First-principles data

SiH2CH3 on Ni-terminated δ-Ni2Si(100) (b < a < c setting) with 2.9 CH2CHCH2 nm⁻² preadsorbed, lateral cell area: 1.05 nm² | r2SCAN+rVV10//rev-vdW-DF2 (remark: the same calculation in rev-vdW-DF2 missed its lab check on clean surfaces; the layer rearranges into a higher form than its reference, and a lower one may exist) | formation energy referenced to gas-phase CH4, SiH4 and H2 -1.05 eV | ΔE_ads relative to the clean surface (positive = weaker adsorption) 0.99 eV